We ran WC on a neutral vanadium-on-cobalt antisite in CoSiV in F-43m, cubic (24-atom cell) and found that its total spin moment per cell is 3.935 μ_B and its highest spin magnetic moment among all atomic sites is 1.099 μ_B.

When a neutral boron-on-copper antisite in chalcopyrite BCuS2 (32-atom cell) is calculated with DFT-r2SCAN (remark: doubtful: the moment doesn't fit the electron count, so bands are partly filled on this k-mesh), the total spin moment per cell is 0.664 μ_B and the highest spin magnetic moment among all atomic sites is 0.122 μ_B.

When Pb substituting for Ga in InGaN2 in R3m (1 in 7) is calculated with DFT-PBE (remark: doubtful), the total spin moment per cell is 0.110 μ_B and the highest spin magnetic moment among all atomic sites is 0.016 μ_B.

When Mg substituting for Si (site 4 of 4) in GeSi4 in R-3m (4.17% Mg) is calculated with DFT-r2SCAN (remark: doubtful: the moment doesn't fit the electron count, so bands are partly filled on this k-mesh), the total spin moment per cell is 0.868 μ_B and the highest spin magnetic moment among all atomic sites is 0.057 μ_B.

We ran PBE+D3(BJ) on a germanium dopant on an arsenic site in Al3AsP2 in P3m1, trigonal (1 in 4) (remark: doubtful: the moment doesn't fit the electron count, so bands are partly filled on this k-mesh) and found that its total spin moment per cell is 0.555 μ_B and its highest spin magnetic moment among all atomic sites is 0.249 μ_B.

We ran DFT-PBE on a neutral nitrogen vacancy (next to 2 Ge and 1 Sn) in ordered Sn1.5Ge1.5N4 in R3, rhombohedral (28-atom cell) (remark: doubtful: the moment doesn't fit the electron count, so bands are partly filled on this k-mesh) and found that its total spin moment per cell is 0.556 μ_B and its highest spin magnetic moment among all atomic sites is 0.087 μ_B.

When a strontium dopant on a lanthanum site in A-La2O3 (16.7% Sr) is calculated with DFT-PBE (remark: doubtful), the total spin moment per cell is 0.000 μ_B and the highest spin magnetic moment among all atomic sites is 0.000 μ_B.

We ran revPBE on a neutral Cd vacancy (next to 3 Se and 1 Te) in Cd3SeTe2 in P3m1 (24-atom cell) (remark: doubtful: the moment doesn't fit the electron count, so bands are partly filled on this k-mesh) and found that its total spin moment per cell is 0.781 μ_B and its highest spin magnetic moment among all atomic sites is 0.078 μ_B.

We ran r2SCAN+D4 on a neutral Cd vacancy (site 1 of 2) in BaSrCd4P4 in C2/m (30-atom cell) (remark: doubtful: the moment doesn't fit the electron count, so bands are partly filled on this k-mesh) and found that its total spin moment per cell is 0.505 μ_B and its highest spin magnetic moment among all atomic sites is 0.101 μ_B.

We ran DFT-HSE06 on an antimony dopant on a silicon site in O8Si2SnTi in Immm, orthorhombic (1 in 6) (remark: doubtful) and found that its total spin moment per cell is 0.000 μ_B and its highest spin magnetic moment among all atomic sites is 0.004 μ_B.

When a neutral Zn vacancy in ilmenite-type ZnTiO3 in R-3 (40-atom cell) is calculated with AM05, the total spin moment per cell is 1.992 μ_B and the highest spin magnetic moment among all atomic sites is 0.145 μ_B.

When an aluminum dopant on a germanium site in rhombohedral Br3CsGe in R3m, rhombohedral (1 in 7) is calculated with DFT-r2SCAN (remark: doubtful), the total spin moment per cell is 1 μ_B.

We ran DFT-r2SCAN on a neutral phosphorus-on-gallium antisite in Al2GaP3 in P3m1, trigonal (24-atom cell) (remark: doubtful) and found that its total spin moment per cell is 0.101 μ_B and its highest spin magnetic moment among all atomic sites is 0.013 μ_B.

We ran DFT-PBEsol on a nickel dopant on a platinum site (next to 12 Pt) in AuPt7 in Fm-3m, cubic (1 in 28) (remark: doubtful) and found that its total spin moment per cell is 1.758 μ_B and its highest spin magnetic moment among all atomic sites is 0.643 μ_B.

We ran DFT (LDA) on a neutral hydrogen vacancy in inverse perovskite H3LiSr in Pm-3m, cubic (40-atom cell) and found that its total spin moment per cell is 0.998 μ_B and its highest spin magnetic moment among all atomic sites is 0.132 μ_B.

We ran DFT-r2SCAN on a neutral cerium vacancy in AsCeNi in P6_3/mmc, hexagonal (24-atom cell) and found that its total spin moment per cell is 4.791 μ_B and its highest spin magnetic moment among all atomic sites is 0.766 μ_B.

When a cadmium dopant on a gallium site (site 1 of 3) in Ga3InSSe3 in P3m1, trigonal (16.7% Cd) is calculated with LAK (remark: doubtful), the total spin moment per cell is 0.153 μ_B and the highest spin magnetic moment among all atomic sites is 0.089 μ_B.

We ran revPBE+D3(BJ) on a neutral Cd vacancy in MgCd2O3 in P-3m1 (24-atom cell) and found that its total spin moment per cell is 2 μ_B and its highest spin magnetic moment among all atomic sites is 0.298 μ_B.

We ran DFT-PBEsol on a ruthenium dopant on a cobalt site in CoMoSi in F-43m, cubic (12.5% Ru) and found that its total spin moment per cell is 3.383 μ_B and its highest spin magnetic moment among all atomic sites is 0.367 μ_B.

We ran DFT-PBEsol on a neutral titanium-on-tantalum antisite in Al3Co3TaTi in P-4m2, tetragonal (32-atom cell) (remark: doubtful) and found that its total spin moment per cell is 0.845 μ_B.

We ran DFT-r2SCAN on Fe substituting for Al (next to 3 As and 1 P) in Al3As2P in P3m1 (1 in 12) and found that its total spin moment per cell is 4.999 μ_B and its highest spin magnetic moment among all atomic sites is 3.630 μ_B.

When the neutral hydrogen interstitial in graphite (C) in P6_3/mmc, hexagonal (36-atom cell) is calculated with MS2, the total spin moment per cell is 0.985 μ_B and the highest spin magnetic moment among all atomic sites is 0.124 μ_B.

When N substituting for O (next to 1 Mg and 3 Zn) in MgZnO2 in P3m1 (8.33% N) is calculated with DFT-r2SCAN, the total spin moment per cell is 1 μ_B and the highest spin magnetic moment among all atomic sites is 0.559 μ_B.

When a neutral nitrogen interstitial in rock-salt GaN in Fm-3m, cubic (32-atom cell) is calculated with WC (remark: doubtful: the moment doesn't fit the electron count, so bands are partly filled on this k-mesh), the total spin moment per cell is 0.561 μ_B and the highest spin magnetic moment among all atomic sites is 0.134 μ_B.

When a molybdenum dopant on a chromium site (next to 4 Cr and 4 Si) in Cr3Si in Fm-3m, cubic (1 in 24) is calculated with DFT-PBEsol (remark: doubtful), the total spin moment per cell is 6.284 μ_B.

We ran PW91 on Zn substituting for In in InAlO3 in R3c (1 in 8) (remark: doubtful: the moment doesn't fit the electron count, so bands are partly filled on this k-mesh) and found that its total spin moment per cell is 0.718 μ_B and its highest spin magnetic moment among all atomic sites is 0.068 μ_B.

We ran DFT-r2SCAN on a phosphorus dopant on a sulfur site in beta-NaS in P6_3/mmc, hexagonal (1 in 16) and found that its total spin moment per cell is 1 μ_B and its highest spin magnetic moment among all atomic sites is 0.279 μ_B.

When a neutral Sn vacancy in SnSiO4 in Cmmm (under +1.5% of biaxial strain in the (001) plane ({001} on the underlying tetragonal axes), 24-atom cell) is calculated with DFT (LDA) (remark: doubtful), the total spin moment per cell is 0.000 μ_B.

When a neutral cadmium-on-tellurium antisite in CdSeTeZn in R3m, rhombohedral (28-atom cell) is calculated with DFT-PBEsol (remark: doubtful: the moment doesn't fit the electron count, so bands are partly filled on this k-mesh), the total spin moment per cell is 1.048 μ_B and the highest spin magnetic moment among all atomic sites is 0.070 μ_B.

We ran r2SCAN+rVV10 on C substituting for N (site 2 of 2) in BN in P-6m2 (1 in 18) and found that its total spin moment per cell is 0.999 μ_B and its highest spin magnetic moment among all atomic sites is 0.315 μ_B.

When a neutral chlorine vacancy in Cl2CsI in R-3m, rhombohedral (32-atom cell) is calculated with DFT (LDA), the total spin moment per cell is 1 μ_B and the highest spin magnetic moment among all atomic sites is 0.295 μ_B.

When Se substituting for P in K4ZnP2 in R-3m (1 in 8) is calculated with DFT-HSE06 (remark: doubtful), the total spin moment per cell is 1 μ_B.